When Mg2Na2SbAs (P4/nmm) (m/n superlattice, m = 2, n = 2) is calculated with PBEsol (remark: doubtful), the hole mass (harmonic mean over directions) is 0.439 m_e. We ran optPBE-vdW on CdMgGe2P4 (I-4) and found that its hole mass (harmonic mean over directions) is 0.234 m_e. When AlPSnS (P3m1) is calculated with r2SCAN+rVV10, the hole mass (harmonic mean over directions) is 0.423 m_e. We ran MVS on Y2LuN3 (Imm2) and found that its hole mass (harmonic mean over directions) is 1.460 m_e. When AlTl2KF6 (Fm-3m) is calculated with PBEsol, the hole mass (harmonic mean over directions) is 1.114 m_e. We ran PBEsol on Zn3AsI3 (Pm) and found that its hole mass (harmonic mean over directions) is 0.286 m_e, its shear modulus (Hill average) is 14.00 GPa, its Young's modulus (Hill average) is 35.54 GPa, its Poisson's ratio (Hill average) is 0.269 and its longitudinal speed of sound in a polycrystal is 2.942 km/s. When Ga4Pb3BaO10 (P1) is calculated with PBEsol (remark: doubtful), the hole mass (harmonic mean over directions) is 2.429 m_e. When Ga2Li2S3Se (C2) is calculated with PBEsol, the hole mass (harmonic mean over directions) is 0.550 m_e, the shear modulus (Hill average) is 20.47 GPa, the Young's modulus (Hill average) is 53.26 GPa, the Poisson's ratio (Hill average) is 0.301 and the longitudinal speed of sound in a polycrystal is 4.648 km/s.